{"formula": "Ti2Sn2AuAg3Te8", "sg": "C2", "xc": "HSE06", "remark": "doubtful: it includes the strain energy of another functional's geometry", "mixing energy relative to Ag2SnTiTe4 and Au2SnTiTe4 in the Fmm2 structure [meV atom⁻¹]": 0.384}